At the DFT (LDA) level, cubic perovskite SnPbO3 in Pm-3m, cubic (at 9 GPa) shows a me* of 0.23 m0.

According to WC, trigonal ZrTiS4 in P3m1, trigonal (+1.5% uniaxial strain along [11-20], other dimensions held) (remark: doubtful: the gap is so narrow that the bands may be inverted) has a me* of 1.00 m0.